Calculated properties

elemental silicon (Si), Geᵢ, charge +1, spin 1/2, about C3v symmetry, nucleus: Si with 4 Si at 2.35 to 2.41 Å, 2.97 Å from the atom with the most spin, mean of 3 alike
functional: r2SCAN on HSE06 geometries
remark: this charge is never the stable one; probably depends on the cell's size; the isotropic part lacks core polarization
²⁹Si Fermi contact term: -12.3 MHz
b(²⁹Si) (A∥ = a + 2b): -1.08 MHz

4H-SiC [P63mc], N on C's site next to interstitial O, 4H polytype, charge 0, spin 1/2, on the quasi-cubic site of C, about Cs symmetry, nucleus: Si with 1 N at 1.81 Å and 3 C at 1.87 Å, 2.73 Å from the atom with the most spin
functional: r2SCAN on HSE06 geometries
remark: this charge is never the stable one; rough, as it's sensitive to the k-mesh; the isotropic part lacks core polarization
²⁹Si Fermi contact term: -8.29 MHz
b(²⁹Si) (A∥ = a + 2b): -2.89 MHz